[DFT-PBE] ordered W0.5Mo0.5O3 (space group Amm2, orthorhombic), at a pressure of 3 GPa: mean electron mass = 0.44 m_e